the intrinsic stacking fault on (111) in a random zinc-blende In0.25Al0.75P alloy, without segregation / PBEsol on r2SCAN geometries (remark: the same calculation in r2SCAN missed its lab check) / fault energy: 11.0 mJ/m²
SiC (F$\bar{4}$3m, No. 216), coherent twin boundary with (111) as the twin plane, rotational twin, in-plane biaxial tension, ε = +2% / LDA on r2SCAN geometries (remark: not checked against measurements) / fault energy: -1.1 mJ/m²
GaSb (F-43m), extrinsic stacking fault on (111) / r²SCAN (remark: not checked against measurements) / fault energy: 46.3 mJ/m² / fault energy before relaxation: 48.0 mJ/m²
Zn (P6$_{3}$/mmc, No. 194), I1-type BSF on (0001) / LDA on r2SCAN geometries (remark: not checked against measurements) / fault energy: 51.8 mJ/m²
AlN (F$\bar{4}$3m, No. 216), four-layer hexagonal inclusion on (111), both boundaries taken together / r²SCAN (remark: not checked against measurements) / fault energy: -330 mJ/m² / fault energy before relaxation: -314 mJ/m²
intrinsic stacking fault on (111) in a random diamond-cubic Si0.917Ge0.083 alloy, before any segregation / PBEsol on r2SCAN geometries (remark: the same calculation in r2SCAN missed its lab check) / fault energy: 36.1 mJ/m²
GaP (P63mc), I3 (T2) stacking fault on (0001) / r²SCAN (remark: not checked against measurements) / fault energy: -55.0 mJ/m² / fault energy before relaxation: -52.9 mJ/m²
BAs (F$\bar{4}$3m, No. 216), antiphase domain boundary on (110), after in-plane rigid-body translation from the ideal structure, free electron concentration 10×10²⁰ cm⁻³ / HSE06 on r2SCAN geometries (remark: not checked against measurements; the cell has little or no gap) / fault energy: 251 mJ/m²
Y (P6$_{3}$/mmc, No. 194), (0001) lamella of four cubic-stacked layers, both boundaries taken together / RPBE on r2SCAN geometries (remark: not checked against measurements) / fault energy: 221 mJ/m²
Hf (P6$_{3}$/mmc, No. 194), I$_{2}$ stacking fault on (0001), 2% in-plane biaxial compression / LDA on r2SCAN geometries (remark: not checked against measurements) / fault energy: 318 mJ/m²
AlAs (F-43m), intrinsic stacking fault on (111), with 2×10²⁰ free electrons per cm³ / PBEsol on r2SCAN geometries (remark: not checked against measurements) / fault energy: 23.7 mJ/m²
GaAs (F$\bar{4}$3m, No. 216), antiphase domain boundary on (110), translated parallel to the fault from the ideal position, stretched 2% along both in-plane axes / HSE06 on r2SCAN geometries (remark: not checked against measurements) / fault energy: 464 mJ/m²
Ni3Si (Pm-3m), superlattice intrinsic stacking fault on (111), with a shift of 1/3[-1-12] / r²SCAN (remark: this method missed its lab check) / fault energy: 418 mJ/m²
BN (F$\bar{4}$3m, No. 216), (111) ISF, 3% out-of-plane tensile strain, with work against the resulting constant stress counted in the energy / HSE06 on r2SCAN geometries (remark: not checked against measurements) / fault energy: 113 mJ/m²
CdTe (F$\bar{4}$3m, No. 216), coherent twin boundary with (111) as the twin plane, rotation twin, with 2×10²⁰ conduction electrons per cubic centimetre / PBEsol on r2SCAN geometries (remark: not checked against measurements) / fault energy: 6.7 mJ/m²
ZnSe (F-43m), coherent twin boundary on (111), a rotation twin, with 2×10²⁰ free electrons per cm³ / PBEsol on r2SCAN geometries (remark: not checked against measurements) / fault energy: 10.2 mJ/m²
Ti (P6$_{3}$/mmc, No. 194), coherent twin boundary with (10$\bar{1}$2) as the twin plane / r²SCAN (remark: not checked against measurements) / fault energy: 377 mJ/m²
ZnS (F$\bar{4}$3m, No. 216), coherent twin boundary with (111) as the twin plane, rotational twin, ε$_{zz}$ = +3% (z normal to the twin plane), with the work term at that fixed stress included / PBEsol on r2SCAN geometries (remark: not checked against measurements) / fault energy: 3.2 mJ/m²
Cu (Fm$\bar{3}$m, No. 225), (111) ISF, normal strain of −3% across the plane (negative = compressive), σ$_{⊥}$ held at the resulting value and its work included / LDA on r2SCAN geometries (remark: not checked against measurements) / fault energy: 62.2 mJ/m²
Os (P6$_{3}$/mmc, No. 194), T2-type planar fault (I3) lying on (0001) / r²SCAN (remark: not checked against measurements) / fault energy: 996 mJ/m² / fault energy before relaxation: 1099 mJ/m²
Ge (Fd$\bar{3}$m, No. 227), coherent twin boundary with (111) as the twin plane, p = 10×10²⁰ cm⁻³ / HSE06 on r2SCAN geometries (remark: not checked against measurements; the cell has little or no gap) / fault energy: 28.7 mJ/m²
ZnTe (F$\bar{4}$3m, No. 216), antiphase domain boundary on (110), after a lateral shift from the ideal structure, 2% in-plane biaxial compressive strain / LDA on r2SCAN geometries (remark: not checked against measurements) / fault energy: 1167 mJ/m²
Au (Fm$\bar{3}$m, No. 225), coherent twin boundary with (111) as the twin plane, ε$_{∥}$ = +2% (biaxial, in-plane, tension positive) / r²SCAN (remark: not checked against measurements) / fault energy: 34.4 mJ/m²
MoSi$_{2}$ (I4/mmm, No. 139), stacking fault in the (110) plane, displacement vector 1/4[1$\bar{1}$1], under 2% biaxial compression in the fault plane / RPBE on r2SCAN geometries (remark: the same calculation in r2SCAN missed its lab check) / fault energy: 359 mJ/m²
Si (P6$_{3}$/mmc, No. 194), extrinsic stacking fault (ESF) on (0001) / PBEsol on r2SCAN geometries (remark: not checked against measurements) / fault energy: -83.9 mJ/m²
CdS (F$\bar{4}$3m, No. 216), four-layer hexagonal inclusion on (111), both boundaries taken together / r²SCAN (remark: not checked against measurements) / fault energy: -22.9 mJ/m² / fault energy before relaxation: -22.7 mJ/m²
ZnO (P6$_{3}$mc, No. 186), IDB* configuration of the (10$\bar{1}$0) inversion domain boundary, p = 10×10²⁰ cm⁻³ / HSE06 on r2SCAN geometries (remark: not checked against measurements; the cell has little or no gap) / fault energy: 146 mJ/m²
InP (F$\bar{4}$3m, No. 216), antiphase domain boundary on (110), offset in-plane from the ideal structure, free-hole density n$_{h}$ = 10×10²⁰/cm³ / r²SCAN (remark: not checked against measurements) / fault energy: 335 mJ/m²
AuCu$_{3}$ (Pm$\bar{3}$m, No. 221), antiphase domain boundary on (001), 1/2[110] translation across the fault plane / LDA on r2SCAN geometries (remark: the same calculation in r2SCAN missed its lab check) / fault energy: 46.6 mJ/m²
Rh (Fm$\bar{3}$m, No. 225), coherent twin boundary with (111) as the twin plane / RPBE on r2SCAN geometries (remark: not checked against measurements) / fault energy: 92.5 mJ/m²
Pd (Fm$\bar{3}$m, No. 225), (111) ISF, normal strain of −3% across the plane (negative = compressive), σ$_{⊥}$ held at the resulting value and its work included / LDA on r2SCAN geometries (remark: not checked against measurements) / fault energy: 220 mJ/m²
Ru (P6$_{3}$/mmc, No. 194), extrinsic stacking fault (ESF) on (0001) / RPBE on r2SCAN geometries (remark: not checked against measurements) / fault energy: 904 mJ/m²